First-principles data

Compound	Symmetry	Case	Functional	Remark	Result
SiH3(NMe2) adsorbed on diamond(111), with one H on each top C atom	-	coverage 1.14 per nm², intact	HSE06-D3//r²SCAN+rVV10	not checked against measurements	adsorbate binding energy Eb (more negative = stronger binding) -0.44 eV
pristine (001) facet of monoclinic-phase ZrO2	-	ordered monolayer of the phosphonic acid C10H6F17O3P (R-PO(OH)2 → RPO3H* + H*, R = 1H,1H,2H,2H-perfluorodecyl, H* on a surface anion), 1.86 molecules per nm², 1 per cell	rev-vdW-DF2	this kind of calculation missed its lab check; protons moved, so the layer isn't quite the equation's product; includes a rearrangement of the surface; the reference surface relaxed to a lower form	coating thickness t (highest atom of the surface before coating to highest atom of the monolayer, H ignored) 8.7 angstrom
amorphous oxide with a metal composition of In:Ga:Zn = 3:2:1	-	O atom (bonded to 3 In and 1 Ga; 3.40 Å from the defect) at interstitial H (charge +1; as a hydroxyl; nearest metals Ga at 2.4 Å, Ga at 2.6 Å, Ga at 2.6 Å, In at 2.6 Å and In at 2.9 Å)	HSE06 on r²SCAN geometries	such values missed their lab check; a learned potential made the glass	C_Q(¹⁷O) 2.50 MHz
BN	F-43m, no. 216	silicon–vacancy defect pair (Si_B–v_B), charge +1, spin 3/2, about Cs symmetry, nucleus: B with 4 N at 1.52 to 1.57 Å, 4.13 Å from the atom with the most spin, mean of 2 alike	HSE06	in a test radical the isotropic part was over 25% off the all-electron value	isotropic ¹¹B hyperfine coupling constant -6.73 MHz; ¹¹B anisotropic hyperfine constant b (A∥ = a + 2b) 1.11 MHz
SiH3N(CH3)2* dissociation to SiH2N(CH3)2* and H* on the Co/Si-terminated CoSi(100) surface with 13.7 preadsorbed Si atoms per nm²	-	1.17 nm² cell	harmonic transition-state theory on RPBE//rev-vdW-DF2	may be too fast, as any rise to the separated fragments isn't counted	log10 kf(200 °C) in s⁻¹ 4.4; log10 kf(300 °C) in s⁻¹ 5.8; log10 kf(400 °C) in s⁻¹ 6.8; log10 of the reactive sticking coefficient at 300 °C -12.5
reaction H2O* + I* → HI* + OH* on Al-terminated D023-ZrAl3(110)	-	-	rev-vdW-DF2	not checked against measurements	reaction energy with each species adsorbed separately 0.50 eV
rutile TiO2	P42/mnm	Ga on Ti's site next to interstitial H, charge -1, spin 1/2, about C1 symmetry, nucleus: O with 3 Ti at 1.88 to 2.04 Å, 2.04 Å from the atom with the most spin	HSE06	-	oxygen-17 hyperfine interaction tensor eigenvalue closest to zero 0.79 MHz; ¹⁷O HFC principal value Aii (second largest in magnitude) 7.41 MHz; principal component of A(¹⁷O) with the largest absolute value 8.99 MHz; core correction A1c to the ¹⁷O Fermi-contact hyperfine coupling -1.11 MHz
wurtzite AlN	P63mc	C on N's site next to Ga on Al's site, charge +1, spin 1, about C1 symmetry, nucleus: N with 4 Al at 1.86 to 1.91 Å, 3.07 Å from the atom with the most spin	DD-PBE0 on HSE06 geometries	-	a_iso(¹⁴N) 2.37 MHz; nitrogen-14 anisotropic hyperfine parameter (A∥ − a)/2 1.88 MHz; ¹⁴N quadrupole coupling constant e²qQ/h 0.44 MHz; Voronoi spin population of the atom 0.065 electrons
amorphous Ga-Zn-O with Ga:Zn = 2:1	-	O atom (neighbours Ga at 1.87 Å (which has 4 O), Ga at 1.94 Å (4 O), Zn at 2.06 Å (3 O), Zn at 2.07 Å (5 O); 3.0 Å from the defect) at an O vacancy (charge 0; the missing O was bonded to 2 Ga and 1 Zn; nearest metals Zn at 1.3 Å, Ga at 1.6 Å, Ga at 2.8 Å, Ga at 3.2 Å and Ga at 3.5 Å)	r²SCAN ΔSCF	not checked against measurements; a learned potential made the glass; includes a lasting rearrangement of the glass	O 1s core-level binding energy shift relative to the O average in the defect-free film 0.15 eV
As vacancy near the Al2O3/GaAs(001) interface with As termination	-	9.4 Å into the GaAs from interface 1, the upper As-terminated (001) face of GaAs against Al2O3, at a site bonded to 4 Ga	HSE06	one site in one model	total spin magnetization in charge state +2 1 μB; nearest Ga–Ga spacing across the vacancy for q = +2 4.28 angstrom; largest Hirshfeld-projected spin on any one atom, an Ga atom, charge state +2 0.21 μB
splitting of adsorbed NbBr5 into adsorbed NbBr4 and one bromine adatom on Si-terminated NbSi2(10-12) with silicon predeposited at an areal density of 13.7 atoms/nm²	-	1.53 nm² cell	r²SCAN+rVV10//rev-vdW-DF2	the same calculation in rev-vdW-DF2 missed its lab check on clean surfaces' barriers; the layer has a lower arrangement that the search missed; the barrier may be too high, as the path starts above the reactants' lowest state; the surface itself rearranges; the clean surface was searched harder than the layer	ΔETS relative to the clean surface (gas-phase reference for both) 1.27 eV
beta-Ga2O3	C2/m	C on O's site next to Ca on Ga's site, in its lowest form at each charge	HSE06	the pair may not be bound; the supercell may bias an open shell's anisotropy; not checked against measurements	∂E^f/∂ε_biax, (001) plane, tensile ε > 0, q = -2, EF = VBM -386 meV/%; dE^f/dε under [100] uniaxial tension, charge state -2, EF = EV -104 meV/%
TaSi2 (tantalum silicide)	P6222, no. 180	Mn replacing Ta at a stacking fault with (0001) fault plane, with a shift of 1/6[2-1-10]	RPBE on r²SCAN geometries	not checked against measurements; this method finds another magnetic state	segregation energy at the site closest to the fault plane (negative = bound) 0.302 eV; ΔE_seg (most favorable site near the fault, negative = segregation favored) -0.094 eV
bare GaN(10-10)	-	Cl atom (in Cl3Si; bonded to Si; one of 2 alike) of reacted SiCl4 (split into Cl3Si (on Ga and N) and Cl (on Ga)), coverage 1.01 per nm²	HSE06 ΔSCF on r²SCAN+rVV10 geometries	not checked against measurements; other products may be lower	Cl 2p3/2 core-level shift (CLS) from the line of Cl bound to Si in gas-phase SiCl4 -1.78 eV
reaction Ru(CH2CHCH2)2(cod)* → Ru(CH2CHCH2)(CH2CCH2)(cod)* + H* on Ru(0001) precovered with 7.5 CO per nm²	-	1.59 nm² cell, cod: 1,5-cyclooctadiene	harmonic transition-state theory on optB88-vdW//rev-vdW-DF2	the same calculation in rev-vdW-DF2 missed its lab check on clean surfaces' barriers; may be too fast, as any rise to the separated fragments isn't counted	log10 kf(200 °C) in s⁻¹ 7.4; log10 kf(300 °C) in s⁻¹ 8.4; log10 kf(400 °C) in s⁻¹ 9.2
amorphous In-Ga oxide (In:Ga = 3:1)	-	mean spectrum of 8 random O atoms, defect-free, quenched sample 7, 1 eV broadening, energy scale calibrated to ZnO's measured peak	LAK with a full core hole on r²SCAN geometries	such values missed their lab check; a learned potential made the glass	O K-edge absorption threshold (taken at a cross-section of 0.25 Mb) 531.90 eV; spectral centroid Ec of the oxygen K-edge absorption in the range 528 to 548 eV 538.39 eV; E_peak (O K-edge XAS, peak 1 of 2) 534.0 eV; O K-edge NEXAFS peak energy (2nd peak out of 2) 538.8 eV
unmodified copper (100)	-	ordered monolayer of the thiol C7H8S (R-SH → RS* + ½ H2, R = benzyl)	BEEF-vdW on rev-vdW-DF2 geometries	this kind of calculation missed its lab check; without the metal adatoms that real thiolates bind	grafting density giving the lowest per-molecule energy (of 3.94, 4.51 and 5.26) 3.94 molecules/nm²
H abstraction from adsorbed Ir(acac)3, giving Ir(CH3C(O)CC(CH3)O)(acac)2* and H*, on iridium(211) bearing an H precoverage of 5.5 nm⁻²	-	1.82 nm² cell, acac: acetylacetonate	RPBE//rev-vdW-DF2	the reactant is unbound in this method, so this means little	barrier height from the adsorbed reactant to the transition state 1.00 eV
NiSi(010) (clean surface, Pnma indexing, b = shortest axis)	-	N atom (bonded to 2 C and Hf, and to Si of the surface; one of 2 alike) of intact adsorbed Hf(NMe2)4, coverage 0.44 per nm²	r²SCAN on r²SCAN+rVV10 geometries	the thin slab distorts; the surface is metastable, as it has a lower form; partly dissociated, with a bond stretched by over 18%	ground-state Bader charge of N -1.52 e; Bader charge on N in the core-hole state, including the charge of the hole -1.34 e; change in adsorbate Bader electron population from the ground state to the core-hole state (overestimates electron transfer) 0.44; spread of initial-state N 1s binding-energy shifts over like sites (maximum minus minimum) 0.08 eV
Hf0.5Zr0.5O2 with the monoclinic P21/c structure and dual cation substitution by Mg (6.25%) and W (6.25%)	-	stress-free, one quasi-random Hf14Zr14Mg2W2O64 cell	r²SCAN+rVV10	-	average low-frequency dielectric constant at constant strain 19.5; ε_min^S (static, smallest principal value) 15.8; intermediate principal static dielectric constant at constant strain 20.7; largest principal static εr at constant strain 22.1
Hf	P63/mmc, no. 194	germanium at a substitutional site	optB86b-vdW on r²SCAN geometries	not checked against measurements	dissolution energy of Ge, referenced to bulk Ge -0.72 eV
wurtzite ZnO	-	sulfur–vacancy defect pair (S_O–v_O), net spin 0 μB at charge +2 and 1 μB at charge +1, in a metastable form at charge +1	HISS + one-dimensional multiphonon theory with HSE06 coupling	one charge is never the lowest (negative U); such values missed their lab check badly, and real capture can be far faster	hole capture cross-section σp at 300 K via direct multiphonon emission, defect charge q = +1 before capture 3.3e-23 cm²
gaseous TeI3	-	name: tellurium triiodide	binary-encounter-Bethe (BEB) theory on G0W0 levels//ωB97X-D3(BJ)	not checked against measurements	total electron-impact ionization cross section at 70 eV 22.1 Å²; total electron-impact ionization cross section at 100 eV 19.8 Å²; total electron-impact ionization cross section at 200 eV 14.1 Å²; total electron-impact ionization cross section at 500 eV 7.60 Å²; total electron-impact ionization cross section at 1000 eV 4.45 Å²
Ta substituting for Hf in amorphous Hf41Si11N48	-	mean over sites	RPBE on r²SCAN geometries	not checked against measurements; a learned potential made the glass; the electronic state varies in some hops; sites were chosen for an easy hop of the host's atom	vacancy-mediated migration barrier into an adjacent Hf vacancy 1.75 eV; relative activation energy for vacancy hopping vs Hf (barrier difference less binding) 0.24 eV
gaseous Rh(acac)(cod)	-	name: (acetylacetonato)(1,5-cyclooctadiene)rhodium	binary-encounter-Bethe (BEB) theory on G0W0 levels//ωB97X-D3(BJ)	not checked against measurements	Maxwellian EII rate coefficient at kT_e = 2 eV 2.2e-15 m³/s; Maxwellian EII rate coefficient at kT_e = 3 eV 1.3e-14 m³/s; Maxwellian EII rate coefficient at kT_e = 5 eV 7.3e-14 m³/s; Maxwellian EII rate coefficient at kT_e = 10 eV 3.4e-13 m³/s
SiMe3(NMe2) adsorbed on bare α-Al2O3(1-102)	-	coverage 0.82 per nm², intact	r²SCAN+rVV10	-	substrate deformation energy E_def,sub 0.40 eV; adsorbate contribution to the deformation energy 0.49 eV; interaction term of the adsorption energy, with adsorbate and surface in their deformed geometries -2.67 eV; nonlocal correlation contribution to the adsorption energy (dispersion) -0.61 eV
Ga-substituted m-phase Hf0.25Zr0.75O2 (P21/c) with a Ga cation fraction of 6.25% and a compensating O-vacancy fraction of 1.56%	-	stress-free, one quasi-random Zr23Hf7Ga2O63 cell	LDA	not checked against measurements	total energy relative to the ferroelectric orthorhombic phase (Pca21) -34.7 meV per formula unit
gaseous GaH2(NEtMe)	-	name: (ethylmethylamido)dihydridogallium	G0W0@ωB97X-D3(BJ)//ωB97X-D3(BJ)	not checked against measurements	IE of occupied level 14, numbered from the top with degenerate levels merged 25.8 eV; IE of occupied level 15, numbered from the top with degenerate levels merged 27.5 eV
O at the Σ19 (116) symmetric tilt grain boundary about [1-10] in bcc W	-	one solute atom per 0.62 nm²	r²SCAN	only its sign was checked against measurements; the host has moments that may be an artifact	Rice-Wang embrittlement energy per solute atom, signed negative for embrittlers and positive for cohesion enhancers, solute not redistributed after cleavage -1.41 eV; change in work of separation per unit area (solute left in its as-cleaved position) -0.36 J/m²
C2H5* → CH3* + CH2* on the Al/Cu-terminated η2-CuAl(001) surface, indexed with b < c < a	-	-	r²SCAN+rVV10//rev-vdW-DF2	not checked against measurements	reaction energy with each species adsorbed separately 0.14 eV
Si(100)-(2×1), with one H on each dimer atom	-	one impact of a neutral 25 eV Kr atom, incident along the normal, aimed at a point 0.1 Å from the highest Si atom, on a line that passes 0.58 Å from H 1.4 Å above the top and 0.10 Å from Si at the top, slab at 0 K, at the moment of the greatest force on the projectile	r²SCAN+rVV10 on r²SCAN geometries	not checked against measurements; one trajectory, not a mean	potential energy V (zero for the slab at rest with the projectile far away) 8.54 eV
amorphous InGaZn4O7 with an amorphous Al2O3 overlayer	-	Zn atom (bonded to 3 O at 1.97 to 2.11 Å and 1 N at 2.05 Å; bonded to the added N; 0.4 Å into the amorphous InGaZn4O7 from the interface) at an O vacancy with 2 N in place of 2 O beside it (charge +3; spin moment 1 μB; 0.8 Å into the amorphous Al2O3 from the interface) in a stack	HSE06	one small model of the interface; includes a wider rearrangement of the stack; atoms move off their sites	q_IAO(Zn) in the ground state 1.48 e